Tl2MnVCl6 in Fm-3m, element: V by r²SCAN+U+V → mean Hubbard parameter U from r2SCAN linear-response calculations 5.64 eV, mean linear-response V (metal–ligand, r2SCAN) 0.61 eV
Tl2FeIF4 in P4/mmm, element: Fe by r²SCAN+U+V → mean Hubbard parameter U from r2SCAN linear-response calculations 4.82 eV, mean linear-response V (metal–ligand, r2SCAN) 1.07 eV